Formula  Symmetry  Case  Method  Remark  Result
monoclinic hafnium oxide  -  (V$_\text{O}$ + Sr$_\text{Hf}$) complex, charge +1, spin 1/2, on the O site with 3 Hf at a mean 2.08 Å, about C1 symmetry, nucleus: O with 3 Hf at 2.05 to 2.19 Å, 2.38 Å from the atom with the most spin  PBEsol on HSE06 geometries  this charge is never the stable one  isotropic ¹⁷O hyperfine coupling a -21.6 MHz; axial ¹⁷O hyperfine coupling b (A∥ = a + 2b) -38.9 MHz; quadrupole coupling eQVzz/h of ¹⁷O -3.73 MHz; net spin on the atom (in its Voronoi cell) 0.251 electrons
4H-silicon carbide  -  (O$_\text{C}$ + Ga$_\text{Si}$) complex, 4H polytype, charge 0, spin 1/2, on the hexagonal site of Si and the quasi-cubic site of C, about C1 symmetry, nucleus: C with 4 Si at 1.88 to 1.89 Å, 4.6 Å from the atom with the most spin  DD-PBE0 on HSE06 geometries  -  isotropic ¹³C hyperfine coupling a 29.2 MHz; axial ¹³C hyperfine coupling b (A∥ = a + 2b) 1.09 MHz; net spin on the atom (in its Voronoi cell) 0.014 electrons
GeO$_2$ in non-crystalline form  -  one HF molecule, at the migration bottleneck of one glass model, centred 3.02 Å from the nearest atom before gas insertion, tightest contact 2.35 Å from guest H to host O  rev-vdW-DF2 on r2SCAN+rVV10 geometries  not checked against measurements; a learned potential made the glass; a lower path may be missing  barrier to permeation (highest point of the easiest path through the glass, relative to the free gas) -0.23 eV; barrier to diffusion (highest point of the easiest path through the glass, relative to the lowest site) 0.36 eV
adsorbed 1,3-C6H8 (cyclohexadiene) on Ir(100)  -  chd: 1,3-cyclohexadiene  RPBE//rev-vdW-DF2  the same calculation in rev-vdW-DF2 missed its lab check  adsorption energy (negative if bound) -1.36 eV; formation energy (against CH4(g) and H2(g)) 5.90 eV
coherent rutile TiO$_2$/HfO$_2$ multilayer with periodic (101) stacking  -  1/3 periodicity in cation planes, stress-free cell of Pc symmetry, with a, b and c following the ideal rutile axes  PBEsol  the same calculation in r2SCAN+rVV10 missed its lab check; the cell is polar, so this may be a frozen ferroelectric's response; undoped rutile TiO2 comes out much too soft  soft-mode frequency along a 216 cm-1; soft-mode frequency along b 203 cm-1; soft-mode frequency along c 249 cm-1; soft-mode share of the ionic permittivity along a 0.44; soft-mode share of the ionic permittivity along b 0.20; soft-mode share of the ionic permittivity along c 0.15
rhombohedral lanthanum aluminate  -  (H$_\text{i}$ + Si$_\text{Al}$) complex, net charge 0 e  r2SCAN  such values missed their lab check  initial-state O 1s binding-energy shift from the perfect crystal (one atom 1.1 Å from the defect's centre) -0.28 eV; initial-state O 1s binding-energy shift from the perfect crystal (one atom 1.7 Å from the defect's centre) 0.34 eV; initial-state O 1s binding-energy shift from the perfect crystal (one atom 2.2 Å from the defect's centre) 0.29 eV; initial-state O 1s binding-energy shift from the perfect crystal (one atom 2.5 Å from the defect's centre) 0.29 eV; initial-state O 1s binding-energy shift from the perfect crystal (one atom 2.9 Å from the defect's centre) 0.11 eV; initial-state O 1s binding-energy shift from the perfect crystal (one atom 3.1 Å from the defect's centre, the lower in value of 2 sorts there) 0.12 eV
a-In–Ga–Zn–O with cation ratio In:Ga:Zn = 3:1:2  -  O atom (bonded to 3 In and 1 Zn; 3.29 Å from the defect) at interstitial H (charge +1; as a hydroxyl; nearest metals Zn at 2.5 Å, In at 2.5 Å, In at 2.8 Å, In at 2.9 Å and Ga at 2.9 Å)  HSE06 on r2SCAN geometries  such values missed their lab check; a learned potential made the glass  quadrupole coupling C_Q of ¹⁷O -3.56 MHz
tantalum nitride (TaN)  P$\bar{6}$m2  Br at a vacancy trap on the N sublattice, Br adjacent to 6 Ta and 8 N, including the cost of creating the N vacancy, relative to gas-phase Br$_2$ and pure nitrogen  PBEsol on rescaled r2SCAN geometries  not checked against measurements  solution energy (without zero-point energy) 7.90 eV; solution energy (with zero-point energy from r2SCAN) 7.95 eV